Relaxed structures from a DFT study of the reaction N-H* + SiMe2Cl2 → N-SiMe2Cl* + HCl (first ligand exchange) on β-Si3N4(0001) with 6.0 NH2 and 6.0 NH per nm²

They can include metastable forms, forms that only their symmetry keeps from distorting, and reference structures, such as a clean host or a free molecule. Many lattices were held, and may come from another functional. Learned potentials proposed many of the starting structures, and made any amorphous part.

A slab (2 C, 2 Cl, 51 H, 69 N and 46 Si atoms), relaxed in r2SCAN+rVV10 with the first 60 atoms held:
170
Lattice="13.1581 0 0 -6.5791 11.3953 0 0 0 27.5" pbc="T T F"
H 10.907 0.976 6
H 6.859 1.361 6
H 1.971 1.461 6
H 4.328 4.775 6
H 0.28 5.159 6
H 8.55 5.26 6
H -2.251 8.573 6
H 6.859 8.958 6
H 1.971 9.058 6
H 4.546 1.866 6.36
H -0.657 2.727 6.36
H 9.269 3.005 6.359
H -2.033 5.664 6.36
H 5.922 6.525 6.36
H 2.689 6.803 6.359
H 4.546 9.463 6.36
H -0.657 10.323 6.36
H -3.89 10.602 6.359
N 8.772 0 7.197
Si 10.487 0.212 7.197
Si 7.731 1.379 7.197
Si 1.52 2.207 7.197
N -0.203 2.392 7.197
N 4.609 2.426 7.197
N 8.752 2.779 7.197
N 2.193 3.798 7.197
Si 3.908 4.011 7.197
Si 1.152 5.177 7.197
Si 8.099 6.006 7.197
N -1.97 6.225 7.197
N 6.376 6.191 7.197
N 2.173 6.577 7.197
N -4.386 7.597 7.197
Si -2.672 7.809 7.197
Si 7.731 8.975 7.197
Si 1.52 9.804 7.197
N -0.203 9.989 7.197
N 4.609 10.023 7.197
N -4.406 10.375 7.197
N 4.386 0 8.649
N 10.985 1.02 8.649
N 1.97 1.372 8.649
N 6.783 1.406 8.649
Si 5.059 1.591 8.649
Si -1.152 2.42 8.649
Si 9.251 3.586 8.649
N -2.193 3.799 8.649
N 4.406 4.818 8.649
N 0.203 5.205 8.649
N 8.549 5.171 8.649
Si -1.52 5.389 8.649
Si 5.427 6.218 8.649
Si 2.672 7.384 8.649
N 4.386 7.597 8.649
N -2.173 8.617 8.649
N 1.97 8.969 8.649
N 6.782 9.003 8.649
Si 5.059 9.188 8.649
Si -1.152 10.017 8.649
Si -3.908 11.183 8.649
N 8.772 0 10.132
Si 10.493 0.2 10.102
Si 7.739 1.39 10.101
Si 1.506 2.208 10.101
N -0.219 2.39 10.094
N 4.618 2.414 10.094
N 8.759 2.792 10.094
N 2.193 3.798 10.131
Si 3.914 3.999 10.101
Si 1.159 5.188 10.1
Si 8.085 6.006 10.102
N -1.963 6.211 10.093
N 6.36 6.191 10.095
N 2.181 6.59 10.094
N -4.386 7.597 10.132
Si -2.664 7.797 10.101
Si 7.739 8.988 10.1
Si 1.506 9.805 10.101
N -0.218 9.989 10.094
N 4.618 10.009 10.095
N -4.398 10.389 10.094
N 4.388 0.002 11.647
N 10.991 1.001 11.556
N 1.953 1.376 11.555
N 6.795 1.42 11.555
Si 5.076 1.59 11.556
Si -1.163 2.407 11.556
Si 9.246 3.601 11.556
N 10.965 3.797 11.647
N 4.41 4.802 11.555
N 0.214 5.215 11.551
N 8.531 5.174 11.555
Si -1.505 5.384 11.553
Si 5.415 6.206 11.557
Si 2.666 7.398 11.556
N -2.167 8.601 11.555
N 1.954 8.972 11.555
N 6.795 9.018 11.554
Si 5.075 9.184 11.557
Si -1.162 10.006 11.555
Si -3.909 11.2 11.554
N 4.385 7.597 11.652
N -0.158 2.416 12.939
N 4.563 2.455 12.938
N 8.753 2.724 12.938
N -2.017 6.25 12.934
N 6.422 6.218 12.939
N 2.167 6.522 12.937
N -0.157 10.017 12.938
N 4.563 10.05 12.94
N -4.398 10.321 12.935
Si 10.476 0.228 13.019
Si 7.724 1.362 13.018
Si 1.536 2.208 13.017
Si 3.894 4.026 13.017
Si 1.138 5.158 13.015
Si 8.117 6.007 13.018
Si -2.679 7.823 13.017
Si 7.73 8.961 13.011
Si 1.537 9.805 13.016
N 2.191 3.798 13.179
N -4.384 7.596 13.18
N 2.193 11.394 13.18
H 4.14 1.822 13.618
H 9.513 2.675 13.618
H -0.493 3.103 13.617
H -2.433 5.616 13.618
H 2.922 6.476 13.623
H 6.084 6.9 13.619
H 4.133 9.417 13.616
H -3.639 10.272 13.615
H -0.493 10.701 13.618
N 10.908 1.134 14.425
N 6.721 1.289 14.422
N 2.104 1.377 14.422
N 4.332 4.934 14.422
N 0.127 5.073 14.413
N 8.677 5.175 14.425
N -2.238 8.724 14.425
N 6.728 8.896 14.418
N 2.094 8.967 14.426
H 1.75 8.021 14.547
H 6.066 9.651 14.544
H 1.797 0.422 14.551
H 11.887 1.345 14.565
H 6.048 2.031 14.557
H 8.372 4.221 14.56
H 5.315 5.123 14.564
H -0.53 5.829 14.554
H -1.256 8.933 14.552
H 10.468 0.816 15.279
H 7.209 1.064 15.279
H 2.038 1.909 15.279
H 3.871 4.645 15.275
H 0.628 4.863 15.266
H 8.631 5.711 15.282
H -2.657 8.388 15.282
H 7.233 8.697 15.271
H 1.982 9.5 15.281
H 4.249 8.064 15.748
H 5.137 6.819 16.637
C 4.628 7.783 16.734
H 5.36 8.532 17.051
Cl 1.881 6.284 17.3
Si 3.254 7.679 17.952
Cl 2.28 9.502 18.022
H 4.252 6.261 19.687
C 3.75 7.232 19.675
H 4.435 7.982 20.081
H 2.876 7.176 20.327

A slab (2 C, 2 Cl, 51 H, 69 N and 46 Si atoms), relaxed in r2SCAN+rVV10 with the first 60 atoms held:
170
Lattice="13.1581 0 0 -6.5791 11.3953 0 0 0 27.5" pbc="T T F"
H 10.907 0.976 6
H 6.859 1.361 6
H 1.971 1.461 6
H 4.328 4.775 6
H 0.28 5.159 6
H 8.55 5.26 6
H -2.251 8.573 6
H 6.859 8.958 6
H 1.971 9.058 6
H 4.546 1.866 6.36
H -0.657 2.727 6.36
H 9.269 3.005 6.359
H -2.033 5.664 6.36
H 5.922 6.525 6.36
H 2.689 6.803 6.359
H 4.546 9.463 6.36
H -0.657 10.323 6.36
H -3.89 10.602 6.359
N 8.772 0 7.197
Si 10.487 0.212 7.197
Si 7.731 1.379 7.197
Si 1.52 2.207 7.197
N -0.203 2.392 7.197
N 4.609 2.426 7.197
N 8.752 2.779 7.197
N 2.193 3.798 7.197
Si 3.908 4.011 7.197
Si 1.152 5.177 7.197
Si 8.099 6.006 7.197
N -1.97 6.225 7.197
N 6.376 6.191 7.197
N 2.173 6.577 7.197
N -4.386 7.597 7.197
Si -2.672 7.809 7.197
Si 7.731 8.975 7.197
Si 1.52 9.804 7.197
N -0.203 9.989 7.197
N 4.609 10.023 7.197
N -4.406 10.375 7.197
N 4.386 0 8.649
N 10.985 1.02 8.649
N 1.97 1.372 8.649
N 6.783 1.406 8.649
Si 5.059 1.591 8.649
Si -1.152 2.42 8.649
Si 9.251 3.586 8.649
N -2.193 3.799 8.649
N 4.406 4.818 8.649
N 0.203 5.205 8.649
N 8.549 5.171 8.649
Si -1.52 5.389 8.649
Si 5.427 6.218 8.649
Si 2.672 7.384 8.649
N 4.386 7.597 8.649
N -2.173 8.617 8.649
N 1.97 8.969 8.649
N 6.782 9.003 8.649
Si 5.059 9.188 8.649
Si -1.152 10.017 8.649
Si -3.908 11.183 8.649
N 8.773 -0.001 10.131
Si 10.494 0.201 10.101
Si 7.739 1.39 10.101
Si 1.506 2.208 10.101
N -0.219 2.392 10.094
N 4.617 2.413 10.094
N 8.76 2.792 10.094
N 2.192 3.799 10.132
Si 3.914 3.998 10.101
Si 1.159 5.189 10.102
Si 8.085 6.007 10.101
N -1.961 6.211 10.095
N 6.36 6.191 10.094
N 2.181 6.591 10.094
N -4.385 7.597 10.132
Si -2.664 7.797 10.101
Si 7.738 8.987 10.101
Si 1.506 9.804 10.101
N -0.219 9.989 10.094
N 4.618 10.011 10.094
N -4.399 10.389 10.094
N 10.991 1.004 11.555
N 1.952 1.376 11.556
N 6.795 1.42 11.554
Si 5.075 1.586 11.554
Si -1.162 2.409 11.556
Si 9.246 3.601 11.555
N -2.193 3.799 11.647
N 4.413 4.8 11.554
N 0.215 5.221 11.558
N 8.53 5.174 11.555
Si -1.505 5.386 11.557
Si 5.415 6.208 11.554
Si 2.668 7.401 11.556
N 4.386 7.598 11.645
N -2.166 8.599 11.556
N 1.95 8.972 11.555
N 6.795 9.017 11.555
Si 5.076 9.185 11.555
Si -1.162 10.005 11.555
Si -3.912 11.198 11.556
N -2.193 11.394 11.647
N -0.157 2.424 12.938
N 4.561 2.449 12.935
N 8.755 2.725 12.937
N -2.021 6.249 12.94
N 6.419 6.221 12.936
N 2.183 6.521 12.939
N -0.157 10.02 12.939
N 4.565 10.051 12.936
N -4.406 10.322 12.938
Si 10.477 0.228 13.017
Si 7.725 1.364 13.017
Si 1.538 2.21 13.018
Si 3.901 4.022 13.015
Si 1.148 5.162 13.018
Si 8.112 6.007 13.015
Si -2.686 7.823 13.016
Si 7.722 8.96 13.018
Si 1.539 9.807 13.018
N 8.773 0.001 13.179
N 2.196 3.799 13.18
N 8.769 7.596 13.181
H 4.139 1.816 13.617
H 9.517 2.671 13.615
H -0.494 3.102 13.622
H -2.45 5.616 13.618
H 2.95 6.458 13.611
H 6.082 6.905 13.616
H 4.136 9.417 13.613
H -3.647 10.271 13.619
H -0.485 10.718 13.609
N 10.914 1.134 14.422
N 6.722 1.292 14.421
N 2.1 1.378 14.425
N 4.347 4.92 14.421
N 0.148 5.1 14.429
N 8.668 5.17 14.423
N -2.243 8.734 14.416
N 6.719 8.886 14.424
N 2.11 8.979 14.413
H 8.363 4.211 14.532
H 5.327 5.133 14.547
H -0.53 5.845 14.53
H 1.891 8.003 14.548
H -1.267 8.985 14.506
H 1.787 0.424 14.552
H 11.894 1.342 14.556
H 6.05 2.035 14.556
H 6.044 9.627 14.556
H 10.482 0.809 15.278
H 7.208 1.062 15.278
H 2.023 1.912 15.28
H 3.922 4.591 15.278
H 0.675 4.964 15.284
H 8.546 5.693 15.281
H -2.626 8.389 15.286
H 7.212 8.674 15.281
H 2.162 9.501 15.276
H 0.025 8.058 16.21
Cl 2.861 6.623 17.042
H -0.501 6.797 17.337
C -0.071 7.801 17.269
H -0.758 8.511 17.738
Cl 2.33 9.765 17.982
Si 1.579 7.843 18.09
C 1.581 7.333 19.865
H 1.179 6.321 19.971
H 2.594 7.344 20.272
H 0.964 8.014 20.458

A slab (2 C, 2 Cl, 51 H, 69 N and 46 Si atoms), relaxed in r2SCAN+rVV10 with the first 60 atoms held:
170
Lattice="13.1581 0 0 -6.5791 11.3953 0 0 0 27.5" pbc="T T F"
H 10.907 0.976 6
H 6.859 1.361 6
H 1.971 1.461 6
H 4.328 4.775 6
H 0.28 5.159 6
H 8.55 5.26 6
H -2.251 8.573 6
H 6.859 8.958 6
H 1.971 9.058 6
H 4.546 1.866 6.36
H -0.657 2.727 6.36
H 9.269 3.005 6.359
H -2.033 5.664 6.36
H 5.922 6.525 6.36
H 2.689 6.803 6.359
H 4.546 9.463 6.36
H -0.657 10.323 6.36
H -3.89 10.602 6.359
N 8.772 0 7.197
Si 10.487 0.212 7.197
Si 7.731 1.379 7.197
Si 1.52 2.207 7.197
N -0.203 2.392 7.197
N 4.609 2.426 7.197
N 8.752 2.779 7.197
N 2.193 3.798 7.197
Si 3.908 4.011 7.197
Si 1.152 5.177 7.197
Si 8.099 6.006 7.197
N -1.97 6.225 7.197
N 6.376 6.191 7.197
N 2.173 6.577 7.197
N -4.386 7.597 7.197
Si -2.672 7.809 7.197
Si 7.731 8.975 7.197
Si 1.52 9.804 7.197
N -0.203 9.989 7.197
N 4.609 10.023 7.197
N -4.406 10.375 7.197
N 4.386 0 8.649
N 10.985 1.02 8.649
N 1.97 1.372 8.649
N 6.783 1.406 8.649
Si 5.059 1.591 8.649
Si -1.152 2.42 8.649
Si 9.251 3.586 8.649
N -2.193 3.799 8.649
N 4.406 4.818 8.649
N 0.203 5.205 8.649
N 8.549 5.171 8.649
Si -1.52 5.389 8.649
Si 5.427 6.218 8.649
Si 2.672 7.384 8.649
N 4.386 7.597 8.649
N -2.173 8.617 8.649
N 1.97 8.969 8.649
N 6.782 9.003 8.649
Si 5.059 9.188 8.649
Si -1.152 10.017 8.649
Si -3.908 11.183 8.649
N 8.772 -0.001 10.129
Si 10.492 0.201 10.102
Si 7.738 1.389 10.102
Si 1.505 2.208 10.102
N -0.219 2.391 10.095
N 4.618 2.413 10.095
N 8.76 2.792 10.094
N 2.193 3.799 10.131
Si 3.914 3.998 10.101
Si 1.16 5.19 10.102
Si 8.086 6.006 10.101
N -1.961 6.211 10.094
N 6.361 6.19 10.094
N 2.183 6.591 10.095
N -4.385 7.595 10.13
Si -2.665 7.796 10.101
Si 7.74 8.986 10.1
Si 1.505 9.804 10.102
N -0.22 9.989 10.092
N 4.619 10.011 10.094
N -4.4 10.39 10.094
Si 5.08 9.183 11.55
Si -1.167 10.006 11.55
N 4.383 0.001 11.643
N 10.99 1.001 11.556
N 1.95 1.376 11.556
N 6.796 1.419 11.556
Si 5.078 1.586 11.556
Si -1.163 2.407 11.557
Si 9.245 3.6 11.557
N -2.193 3.797 11.648
N 4.413 4.8 11.555
N 0.217 5.221 11.557
N 8.531 5.174 11.556
Si -1.504 5.385 11.556
Si 5.418 6.206 11.555
Si 2.667 7.404 11.556
N -2.171 8.6 11.554
N 1.948 8.973 11.557
N 6.799 9.012 11.554
Si -3.913 11.199 11.555
N 4.388 7.598 11.651
N -0.158 2.42 12.939
N 4.567 2.45 12.939
N 8.751 2.723 12.938
N 6.424 6.219 12.937
N -2.016 6.25 12.937
N 2.191 6.514 12.94
N -0.163 10.017 12.924
N 4.577 10.058 12.929
N -4.405 10.324 12.938
Si 10.476 0.23 13.021
Si 7.722 1.359 13.022
Si 1.536 2.207 13.02
Si 3.9 4.019 13.014
Si 1.147 5.158 13.017
Si 8.12 6.007 13.019
Si -2.678 7.825 13.02
Si 7.727 8.96 13.018
Si 1.525 9.812 13.025
N 2.195 3.796 13.181
N -4.384 7.597 13.185
N 2.197 11.394 13.177
H 4.152 1.816 13.623
H 9.506 2.681 13.623
H -0.499 3.098 13.622
H -2.434 5.617 13.62
H 2.98 6.411 13.583
H 6.084 6.9 13.618
H -3.646 10.279 13.62
H -0.513 10.668 13.627
H 4.296 9.414 13.661
N 10.916 1.119 14.432
N 6.727 1.281 14.428
N 2.101 1.377 14.426
N 4.338 4.932 14.419
N 0.146 5.094 14.424
N 8.679 5.173 14.424
H 1.864 7.971 14.423
N -2.227 8.723 14.426
N 6.725 8.896 14.43
H 5.322 5.133 14.545
N 1.9 8.982 14.482
H 1.793 0.424 14.56
H 11.895 1.333 14.57
H 6.068 2.027 14.596
H 8.369 4.219 14.558
H -0.519 5.843 14.558
H -1.242 8.913 14.559
H 6.125 9.69 14.61
H 2.676 9.3 15.045
H 10.475 0.81 15.289
H 7.202 0.991 15.273
H 2.037 1.912 15.283
H 3.917 4.596 15.276
H 0.639 4.876 15.28
H 8.627 5.706 15.282
H -2.66 8.405 15.284
H 7.219 8.627 15.271
H 2.581 6.758 16.192
H 0.787 9.355 16.752
Cl 4.088 9.64 17.174
C 2.79 6.732 17.265
H 3.799 6.339 17.407
H 2.082 6.05 17.745
C 0.992 9.217 17.819
Si 2.639 8.414 18.016
H 0.212 8.586 18.254
H 0.968 10.187 18.32
Cl 3.098 8.269 20.017

A slab (2 C, 2 Cl, 51 H, 69 N and 46 Si atoms), relaxed in r2SCAN+rVV10 with the first 60 atoms held:
170
Lattice="13.1581 0 0 -6.5791 11.3953 0 0 0 27.5" pbc="T T F"
H 10.907 0.976 6
H 6.859 1.361 6
H 1.971 1.461 6
H 4.328 4.775 6
H 0.28 5.159 6
H 8.55 5.26 6
H -2.251 8.573 6
H 6.859 8.958 6
H 1.971 9.058 6
H 4.546 1.866 6.36
H -0.657 2.727 6.36
H 9.268 3.005 6.359
H -2.033 5.664 6.36
H 5.922 6.525 6.36
H 2.69 6.803 6.359
H 4.546 9.463 6.36
H -0.657 10.323 6.36
H -3.89 10.602 6.359
N 8.772 0 7.197
Si 10.487 0.212 7.197
Si 7.731 1.378 7.197
Si 1.52 2.207 7.197
N -0.203 2.392 7.197
N 4.609 2.426 7.197
N 8.752 2.779 7.197
N 2.193 3.798 7.197
Si 3.908 4.011 7.197
Si 1.152 5.177 7.197
Si 8.099 6.006 7.197
N -1.97 6.225 7.197
N 6.376 6.19 7.197
N 2.173 6.577 7.197
N -4.386 7.597 7.197
Si -2.672 7.809 7.197
Si 7.731 8.975 7.197
Si 1.52 9.804 7.197
N -0.203 9.989 7.197
N 4.609 10.023 7.197
N -4.406 10.375 7.197
N 4.386 0 8.649
N 10.985 1.02 8.649
N 1.97 1.372 8.649
N 6.782 1.406 8.649
Si 5.059 1.591 8.649
Si -1.152 2.42 8.649
Si 9.251 3.586 8.649
N -2.193 3.798 8.649
N 4.406 4.818 8.649
N 0.203 5.205 8.649
N 8.549 5.171 8.649
Si -1.52 5.39 8.649
Si 5.427 6.218 8.649
Si 2.672 7.384 8.649
N 4.386 7.597 8.649
N -2.173 8.617 8.649
N 1.97 8.969 8.649
N 6.782 9.003 8.649
Si 5.059 9.188 8.649
Si -1.152 10.017 8.649
Si -3.908 11.183 8.649
N 8.773 0 10.13
Si 10.494 0.201 10.101
Si 7.738 1.39 10.102
Si 1.506 2.207 10.102
N -0.219 2.391 10.094
N 4.617 2.413 10.095
N 8.759 2.792 10.094
N 2.193 3.798 10.133
Si 3.914 3.998 10.102
Si 1.159 5.188 10.101
Si 8.085 6.007 10.102
N -1.962 6.211 10.094
N 6.36 6.191 10.095
N 2.182 6.589 10.094
N -4.386 7.598 10.132
Si -2.665 7.797 10.102
Si 7.738 8.988 10.1
Si 1.506 9.805 10.1
N -0.219 9.989 10.094
N 4.618 10.01 10.095
N -4.399 10.39 10.095
N 4.386 0.001 11.647
N 10.993 1.001 11.555
N 1.95 1.375 11.557
N 6.794 1.419 11.555
Si 5.076 1.588 11.557
Si -1.163 2.409 11.556
Si 9.245 3.6 11.556
N 10.964 3.798 11.647
N 4.411 4.802 11.556
N 0.215 5.217 11.555
N 8.532 5.174 11.555
Si -1.504 5.384 11.555
Si 5.417 6.207 11.557
Si 2.667 7.4 11.555
N -2.166 8.6 11.555
N 1.952 8.972 11.553
N 6.794 9.018 11.555
Si 5.074 9.186 11.557
Si -1.163 10.006 11.555
Si -3.912 11.198 11.556
N 4.386 7.598 11.65
N -0.157 2.426 12.938
N 4.564 2.453 12.939
N 8.749 2.726 12.937
N -2.014 6.249 12.938
N 6.424 6.218 12.937
N 2.175 6.521 12.936
N -0.16 10.017 12.937
N 4.559 10.05 12.942
N -4.4 10.318 12.938
Si 10.472 0.232 13.018
Si 7.722 1.362 13.019
Si 1.537 2.209 13.019
Si 3.898 4.026 13.018
Si 1.145 5.16 13.017
Si 8.118 6.005 13.018
Si -2.677 7.822 13.018
Si 7.73 8.954 13.011
Si 1.534 9.806 13.014
N 8.77 -0.001 13.176
N 2.194 3.798 13.182
N -4.382 7.594 13.179
H 4.147 1.82 13.623
H 9.511 2.673 13.616
H -0.488 3.121 13.61
H -2.44 5.616 13.617
H 2.934 6.472 13.617
H 6.088 6.899 13.62
H 4.101 9.416 13.6
H -3.636 10.263 13.614
H -0.494 10.703 13.617
N 10.903 1.145 14.414
N 6.726 1.284 14.428
N 2.096 1.373 14.425
N 4.339 4.933 14.425
N 0.143 5.089 14.423
N 8.681 5.174 14.424
N -2.24 8.725 14.425
N 6.716 8.885 14.411
N 2.097 8.969 14.417
H 1.797 0.415 14.545
H 11.87 1.409 14.543
H 1.774 8.018 14.54
H 6.029 9.625 14.488
H 6.061 2.03 14.578
H 8.375 4.219 14.559
H 5.322 5.132 14.552
H -0.53 5.833 14.553
H -1.26 8.942 14.552
H 10.448 0.879 15.277
H 7.219 1.044 15.278
H 2.022 1.898 15.286
H 3.917 4.597 15.282
H 0.638 4.881 15.281
H 8.624 5.708 15.281
H -2.66 8.392 15.283
H 7.218 8.75 15.28
H 2.022 9.503 15.274
H 4.266 8.3 15.868
H 5.898 11.119 16.185
C 4.37 8.207 16.953
H 5.266 7.616 17.166
H 3.502 7.662 17.336
C 5.933 10.903 17.257
Cl 2.762 10.933 17.376
H 6.874 10.392 17.481
H 12.501 0.456 17.8
Si 4.496 9.857 17.763
Cl 4.575 9.589 19.801

A slab (2 C, 2 Cl, 51 H, 69 N and 46 Si atoms), relaxed in r2SCAN+rVV10 with the first 60 atoms held:
170
Lattice="13.1581 0 0 -6.5791 11.3953 0 0 0 27.5" pbc="T T F"
H 10.907 0.976 6
H 6.859 1.361 6
H 1.971 1.461 6
H 4.328 4.775 6
H 0.28 5.159 6
H 8.55 5.26 6
H -2.251 8.573 6
H 6.859 8.958 6
H 1.971 9.058 6
H 4.546 1.866 6.36
H -0.657 2.727 6.36
H 9.269 3.005 6.359
H -2.033 5.664 6.36
H 5.922 6.525 6.36
H 2.689 6.803 6.359
H 4.546 9.463 6.36
H -0.657 10.323 6.36
H -3.89 10.602 6.359
N 8.772 0 7.197
Si 10.487 0.212 7.197
Si 7.731 1.379 7.197
Si 1.52 2.207 7.197
N -0.203 2.392 7.197
N 4.609 2.426 7.197
N 8.752 2.779 7.197
N 2.193 3.798 7.197
Si 3.908 4.011 7.197
Si 1.152 5.177 7.197
Si 8.099 6.006 7.197
N -1.97 6.225 7.197
N 6.376 6.191 7.197
N 2.173 6.577 7.197
N -4.386 7.597 7.197
Si -2.672 7.809 7.197
Si 7.731 8.975 7.197
Si 1.52 9.804 7.197
N -0.203 9.989 7.197
N 4.609 10.023 7.197
N -4.406 10.375 7.197
N 4.386 0 8.649
N 10.985 1.02 8.649
N 1.97 1.372 8.649
N 6.783 1.406 8.649
Si 5.059 1.591 8.649
Si -1.152 2.42 8.649
Si 9.251 3.586 8.649
N -2.193 3.799 8.649
N 4.406 4.818 8.649
N 0.203 5.205 8.649
N 8.549 5.171 8.649
Si -1.52 5.389 8.649
Si 5.427 6.218 8.649
Si 2.672 7.384 8.649
N 4.386 7.597 8.649
N -2.173 8.617 8.649
N 1.97 8.969 8.649
N 6.782 9.003 8.649
Si 5.059 9.188 8.649
Si -1.152 10.017 8.649
Si -3.908 11.183 8.649
N 8.772 0 10.132
Si 10.493 0.2 10.101
Si 7.738 1.39 10.101
Si 1.506 2.207 10.102
N -0.219 2.391 10.094
N 4.617 2.413 10.094
N 8.76 2.792 10.094
N 2.193 3.798 10.13
Si 3.913 3.998 10.1
Si 1.159 5.189 10.101
Si 8.085 6.007 10.101
N -1.963 6.212 10.093
N 6.36 6.191 10.094
N 2.181 6.59 10.094
N -4.385 7.598 10.132
Si -2.664 7.798 10.102
Si 7.738 8.988 10.102
Si 1.506 9.805 10.1
N -0.219 9.989 10.094
N 4.618 10.01 10.095
N -4.398 10.389 10.095
N 4.386 0 11.647
N 10.991 1.002 11.555
N 1.953 1.376 11.556
N 6.795 1.421 11.555
Si 5.075 1.587 11.556
Si -1.162 2.408 11.556
Si 9.247 3.602 11.555
N -2.192 3.798 11.646
N 4.411 4.801 11.553
N 0.214 5.221 11.554
N 8.532 5.175 11.554
Si -1.505 5.385 11.555
Si 5.416 6.206 11.555
Si 2.667 7.398 11.555
N 4.385 7.596 11.65
N -2.166 8.6 11.556
N 1.952 8.972 11.554
N 6.794 9.016 11.556
Si 5.075 9.184 11.556
Si -1.163 10.006 11.556
Si -3.913 11.199 11.557
N -0.157 2.417 12.937
N 4.563 2.451 12.938
N 8.754 2.728 12.938
N -2.022 6.249 12.936
N 6.423 6.219 12.935
N 2.175 6.521 12.94
N -0.156 10.022 12.938
N 4.561 10.05 12.937
N -4.406 10.323 12.939
Si 10.478 0.229 13.018
Si 7.723 1.367 13.017
Si 1.538 2.209 13.019
Si 3.898 4.024 13.015
Si 1.141 5.157 13.017
Si 8.117 6.008 13.017
Si -2.682 7.824 13.018
Si 7.723 8.96 13.019
Si 1.539 9.814 13.01
N 8.773 0.005 13.179
N 2.194 3.799 13.176
N -4.386 7.598 13.181
H 4.136 1.819 13.617
H 9.515 2.676 13.617
H -0.492 3.103 13.616
H -2.457 5.615 13.609
H 2.951 6.442 13.6
H 6.086 6.899 13.618
H 4.14 9.419 13.62
H -3.649 10.278 13.623
H -0.49 10.712 13.613
N 10.916 1.133 14.424
N 6.722 1.293 14.424
N 2.105 1.386 14.428
N 4.339 4.932 14.418
N 0.135 5.077 14.414
N 8.68 5.176 14.423
N -2.237 8.724 14.424
N 6.717 8.886 14.425
N 2.104 8.969 14.41
H 5.325 5.124 14.547
H -0.575 5.784 14.541
H 1.806 8.005 14.487
H -1.257 8.945 14.544
H 1.792 0.436 14.577
H 11.895 1.346 14.557
H 6.045 2.033 14.553
H 8.374 4.222 14.555
H 6.053 9.638 14.553
H 10.482 0.817 15.281
H 7.217 1.089 15.282
H 2.063 1.932 15.278
H 3.907 4.605 15.274
H 0.596 4.822 15.277
H 8.616 5.71 15.28
H -2.654 8.396 15.286
H 7.22 8.689 15.282
H 1.971 9.471 15.279
H 3.834 7.174 15.916
H 0.552 7.196 16.188
C 3.843 7.32 17
H 3.907 8.394 17.204
C 0.718 7.344 17.259
Cl 2.267 4.575 17.388
H 4.737 6.841 17.405
H 0.697 8.417 17.472
Si 2.332 6.613 17.784
H -0.104 6.872 17.803
Cl 2.491 6.802 19.827
